Calculations on KErTe4 (P4/nbm) with r2SCAN+rVV10 yield a volume of 33.0 Å³/atom.
With r2SCAN, we obtain for Sr2Pd3Zn6 (P-62m, No. 189) a volume of 19.6 Å³/atom.
With r2SCAN+rVV10, we obtain for Fr4HfPo4 (I-42m, No. 121) a volume of 54.9 Å³/atom.
Calculations on Sr2HfSnO6 (Fm-3m, No. 225) with r2SCAN yield a volume of 13.7 Å³/atom.
Calculations on Ga2VBr2Cl6 (P-3, No. 147) with r2SCAN+U+rVV10 yield a volume of 31.3 Å³/atom.
Calculations on LaFe2Br8 (Cm, No. 8) with r2SCAN+U+rVV10 yield a volume of 33.2 Å³/atom.
Calculations on BaNiPuO6 (P2_1/c, No. 14) with r2SCAN+U yield a volume of 15.4 Å³/atom.
With r2SCAN+rVV10, we obtain for C14H19NO3S (P-1, No. 2) a volume of 8.2 Å³/atom.